Computed values

r2SCAN predicts that DyAgZrS4 [Imma] has a minimum silver–sulfur bond distance d$_{min}$ of 2.54 Å, a minimum zirconium–sulfur bond distance d$_{min}$ of 2.56 Å and a minimum dysprosium–sulfur bond distance d$_{min}$ of 2.71 Å.
r2SCAN+rVV10 predicts that C$_{28}$H$_{28}$Cu$_{2}$I$_{2}$N$_{6}$S$_{2}$ [P$\bar{1}$] has a per-atom electron population of the occupied N(2p) states of 3.5, an occupied N 2p band centre relative to the VBM of -5.35 eV, a per-atom electron population of the occupied H(1s) states of 0.7, an occupied H 1s band centre relative to the VBM of -6.82 eV, a per-atom electron population of the occupied Cu(3d) states of 9.7 and an occupied Cu 3d band centre relative to the VBM of -0.98 eV.